Computed values

B19 TiPd
functional: rev-vdW-DF2
heat of formation: -0.56 eV per atom

MoGeP (No. 129)
functional: GGA-PBEsol
heat of formation: -0.17 eV per atom

CaRu2SiGe (I4mm)
functional: optPBE-vdW
heat of formation: -0.60 eV per atom

Ba3Mn2S6 (No. 139)
functional: optB88-vdW
remark: doubtful: it includes the strain energy of another functional's geometry
heat of formation: -1.65 eV per atom